Formula & Space group & Case & Theory & Remark & Result \\
\hline
SiSn & Pmm2 & (100) surface, 6.4 Å film, hydrogen-capped & PBE & - & surface energy referenced to the bulk and molecular H$_2$ 0.227 J m⁻² \\
ScZr3Si4 & Imm2 & (100) surface, 9.5 Å film & PBE & - & workfunction 3.93 eV \\
Al3As2Sb & Imm2 & - & PBE & doubtful & static relative permittivity 12.4 \\
Al$_3$GaN$_3$As & Amm2 & - & LDA & doubtful: the k-mesh, or the interpolation on it, may be too coarse & DOS within ~0.4 eV of E$_F$ 0.097 states/eV per atom \\